Mg2CuAs2 [P3m1]
functional: r²SCAN
magnetic moment: 0.00 μB/atom

MoSeBr [F-43m]
functional: r²SCAN+rVV10
magnetic moment: 0.00 μB/atom

HfN (hafnium nitride) [P6₃/mmc]
functional: GGA-PBEsol
magnetic moment: 0.00 μB/atom

LaRhP [I41md]
functional: r²SCAN
magnetic moment: 0.00 μB/atom

Mg₃HfB₄ [P-6m2]
functional: r²SCAN
magnetic moment: 0.00 μB/atom

CsLi₂F₃ [P4/mmm]
functional: r²SCAN
magnetic moment: 0.00 μB/atom

TlNbOBr₄ [C2]
functional: r²SCAN+rVV10
magnetic moment: 0.00 μB/atom

ZrAu₃ [Pmmn]
functional: r²SCAN
magnetic moment: 0.00 μB/atom

L12 TiRh₃
functional: r²SCAN
magnetic moment: 0.00 μB/atom

Ca2SbI [R-3m]
functional: r²SCAN
magnetic moment: 0.00 μB/atom

inverse spinel magnesium orthostannate [Imma]
functional: r²SCAN
magnetic moment: 0.00 μB/atom

NbVO4F2 [P21]
functional: r²SCAN
magnetic moment: 0.00 μB/atom

marcasite-type osmium diantimonide
functional: r²SCAN+rVV10
magnetic moment: 0.00 μB/atom

CdAu2I4 [I41/a]
functional: r²SCAN+rVV10
magnetic moment: 0.00 μB/atom

Pt₂GaSn₂ [P-3m1]
functional: r²SCAN
magnetic moment: 0.00 μB/atom

SiBS₃ [P-3]
functional: r²SCAN
magnetic moment: 0.00 μB/atom

Ca₂PtPb [P4/mmm]
functional: r²SCAN
magnetic moment: 0.00 μB/atom

ThSiTe [P-3m1]
functional: r²SCAN+rVV10
magnetic moment: 0.00 μB/atom

Ca₂(O₂)Cl₂ [C2/m]
functional: optB86b-vdW
magnetic moment: 0.00 μB/atom

LiPt2Ga [Fm-3m]
functional: GGA-PBE
magnetic moment: 0.00 μB/atom

TiO₂ (titanium dioxide) [Pmmn]
functional: HSE06+D3
magnetic moment: 0.00 μB/atom

PtIrBrCl7 [C222]
functional: r²SCAN+rVV10
magnetic moment: 0.00 μB/atom

Zr₂Sb₂S₇ [P-3m1]
functional: r²SCAN+rVV10
magnetic moment: 0.00 μB/atom

Nd₃CuAl₅ [P-3m1]
functional: r²SCAN
remark: 4f moments left out
magnetic moment: 0.00 μB/atom